Computed values

Crystal, Case, Theory, Remark, Result
Rh(211) surface reaction Rh(cyclo[CCH2CH2CHCHCH2CH2CH])* → Rh* + cyclo[CCH2CH2CHCHCH2CH2CH]* in the presence of 15.0 O per nm², 1.07 nm² surface supercell, RPBE//rev-vdW-DF2, "the surface itself rearranges; the search may have missed a lower arrangement of the layer; a lower path may have been missed; only an estimate, as no saddle converged", activation energy (E_a) relative to the adsorbed reactant state 1.61 eV
decomposition of surface-bound CH3CH2I to surface-bound CH2CH2I and H on Ru(0001) with 9.8 coadsorbed O atoms per nm², 1.02 nm² surface supercell, rev-vdW-DF2, "this method missed its lab check on clean surfaces' barriers; the barrier may be too high, as the path starts above the reactants' lowest state", activation energy (E_a) relative to the adsorbed reactant state 1.23 eV; reverse E_a relative to isolated adsorbed products 0.54 eV